DFT results

At the r2SCAN meta-GGA level, a ScNbC2(11-20) slab [P63/mmc, hexagonal] (8.0 Å thick film) shows an average nearest-neighbor distance ⟨d_NN⟩ of 2.040 Å, a distance between the top and bottom atomic planes of the slab of 6.509 Å and a minimum atomic pair distance r_min of 1.567 Å.
According to HSE06 hybrid DFT, the (100) surface of FrNa2SbS4 [I-42m] (3.7 Å film) has an average nearest-neighbor distance ⟨d_NN⟩ of 2.593 Å, a distance between the top and bottom atomic planes of the slab of 2.589 Å and a minimum atomic pair distance r_min of 2.345 Å.
According to HSE06 hybrid DFT, a BeP2(001) slab [P41212, tetragonal] (17.0 Å thick film) has an average nearest-neighbor distance ⟨d_NN⟩ of 2.138 Å, a distance between the top and bottom atomic planes of the slab of 15.58 Å and a minimum atomic pair distance r_min of 2.102 Å.
According to r2SCAN meta-GGA, a Sc2NS(11-20) slab [P63/mmc, hexagonal] (8.3 Å thick film) has an average nearest-neighbor distance ⟨d_NN⟩ of 2.250 Å, a distance between the top and bottom atomic planes of the slab of 7.585 Å and a minimum atomic pair distance r_min of 2.115 Å.
According to r2SCAN meta-GGA, a Sc6SbSe5(010) slab [C2/m, monoclinic] (5.8 Å thick film) has an average nearest-neighbor distance ⟨d_NN⟩ of 2.667 Å, a distance between the top and bottom atomic planes of the slab of 4.012 Å and a minimum atomic pair distance r_min of 2.549 Å.
According to r2SCAN meta-GGA, a Sc3Rh2Al(110) slab [P4/mmm, tetragonal] (4.6 Å thick film) has an average nearest-neighbor distance ⟨d_NN⟩ of 2.656 Å, a distance between the top and bottom atomic planes of the slab of 2.462 Å and a minimum atomic pair distance r_min of 2.600 Å.
According to r2SCAN meta-GGA, a CoNi4Al5(110) slab [C2/m, monoclinic] (7.6 Å thick film) has an average nearest-neighbor distance ⟨d_NN⟩ of 2.382 Å, a distance between the top and bottom atomic planes of the slab of 6.727 Å and a minimum atomic pair distance r_min of 2.289 Å.
At the r²SCAN+D3(BJ) level, a 2D form of TiSnPtS6 [R3, rhombohedral] (3 ML) shows an average nearest-neighbor distance ⟨d_NN⟩ of 2.411 Å, a geometric thickness (center to center of the outermost atoms) of 14.34 Å and a mean interlayer distance of 5.778 Å.
According to r2SCAN meta-GGA, a Ti4AuAsN2(11-20) slab [P-6m2, hexagonal] (6.1 Å thick film) has an average nearest-neighbor distance ⟨d_NN⟩ of 2.138 Å, a distance between the top and bottom atomic planes of the slab of 5.591 Å and a minimum atomic pair distance r_min of 1.918 Å.
According to r2SCAN meta-GGA, a NiSiP2(11-20) slab [P3m1, trigonal] (6.9 Å thick film) has an average nearest-neighbor distance ⟨d_NN⟩ of 2.178 Å, a distance between the top and bottom atomic planes of the slab of 5.715 Å and a minimum atomic pair distance r_min of 2.119 Å.
At the DFT (PBEsol) level, a (101)-oriented film of MnFe2Al3 (slab thickness ca. 8 Å, Miller indices {310} in the underlying cubic lattice, Ga substitution at the outermost Al positions) shows an average nearest-neighbor distance ⟨d_NN⟩ of 2.438 Å, a geometric thickness (center to center of the outermost atoms) of 7.193 Å and a nearest-neighbour distance from a substitution site to the rest of the slab of 2.401 Å.
At the DFT (PBEsol) level, a FeZn2(001) slab [I41/amd, tetragonal] (16.3 Å thick film) shows an average nearest-neighbor distance ⟨d_NN⟩ of 2.546 Å, a distance between the top and bottom atomic planes of the slab of 14.92 Å and a minimum atomic pair distance r_min of 2.487 Å.
At the HSE06 hybrid DFT level, a KNCO(11-20) slab [R3m, rhombohedral] (6.2 Å thick film) shows an average nearest-neighbor distance ⟨d_NN⟩ of 1.567 Å, a distance between the top and bottom atomic planes of the slab of 4.049 Å and a minimum atomic pair distance r_min of 1.180 Å.
At the r2SCAN meta-GGA level, the (100) surface of NiAsS [Pca21] (8.4 Å film) shows an average nearest-neighbor distance ⟨d_NN⟩ of 2.286 Å, a distance between the top and bottom atomic planes of the slab of 6.972 Å and a minimum atomic pair distance r_min of 2.273 Å.
According to r²SCAN+D3(BJ), a 2D form of orthorhombic SiP2 [Pnma, orthorhombic] (3 ML) has an average nearest-neighbor distance ⟨d_NN⟩ of 2.244 Å, a geometric thickness (center to center of the outermost atoms) of 19.70 Å and a mean interlayer distance of 7.065 Å.
According to HSE06 hybrid DFT, the (100) surface of KNaLaNbO5 [P4/nmm] (8.6 Å film) has an average nearest-neighbor distance ⟨d_NN⟩ of 2.081 Å, a distance between the top and bottom atomic planes of the slab of 9.651 Å and a minimum atomic pair distance r_min of 1.781 Å.
According to HSE06 hybrid DFT, a Rb2HgGeSe4(100) slab [I-4, tetragonal] (11.6 Å thick film) has an average nearest-neighbor distance ⟨d_NN⟩ of 2.657 Å, a distance between the top and bottom atomic planes of the slab of 10.78 Å and a minimum atomic pair distance r_min of 2.275 Å.
At the r2SCAN meta-GGA level, a La3NTeSe(010) slab [P21/m, monoclinic] (6.3 Å thick film) shows an average nearest-neighbor distance ⟨d_NN⟩ of 2.616 Å, a distance between the top and bottom atomic planes of the slab of 4.514 Å and a minimum atomic pair distance r_min of 2.138 Å.
At the DFT (PBEsol) level, a (100) film of Pt5Ag6 (about 9 Å thick ({211} on the underlying cubic axes), with Ni for the outermost Pt) shows an average nearest-neighbor distance ⟨d_NN⟩ of 2.627 Å, a geometric thickness (center to center of the outermost atoms) of 7.469 Å and a nearest-neighbour distance from a substitution site to the rest of the slab of 2.583 Å.
At the r2SCAN meta-GGA level, the (11-20) surface of Y2PtTe [R-3m] (4.1 Å film) shows an average nearest-neighbor distance ⟨d_NN⟩ of 2.717 Å, a distance between the top and bottom atomic planes of the slab of 2.754 Å and a minimum atomic pair distance r_min of 2.600 Å.
According to DFT (PBEsol), a Eu2PI(11-20) slab [R-3m, rhombohedral] (4.3 Å thick film) has an average nearest-neighbor distance ⟨d_NN⟩ of 2.852 Å, a distance between the top and bottom atomic planes of the slab of 2.817 Å and a minimum atomic pair distance r_min of 2.738 Å.
According to HSE06 hybrid DFT, an Ag2HgGeS2Se2(110) slab [Fmm2, orthorhombic] (5.8 Å thick film) has an average nearest-neighbor distance ⟨d_NN⟩ of 2.333 Å, a distance between the top and bottom atomic planes of the slab of 5.929 Å and a minimum atomic pair distance r_min of 2.147 Å.
According to DFT (PBEsol), a (10-10)-oriented film of Ti4Nb3Pt2 (around 8 Å in thickness, indices relative to the ordered structure's axes, outermost Pt exchanged for Pd) has an average nearest-neighbor distance ⟨d_NN⟩ of 2.610 Å, a geometric thickness (center to center of the outermost atoms) of 6.154 Å and a nearest-neighbour distance from a substitution site to the rest of the slab of 2.562 Å.
According to r2SCAN meta-GGA, a Ba2Al(010) slab [C2/m, monoclinic] (9.1 Å thick film) has an average nearest-neighbor distance ⟨d_NN⟩ of 3.205 Å, a distance between the top and bottom atomic planes of the slab of 6.058 Å and a minimum atomic pair distance r_min of 2.668 Å.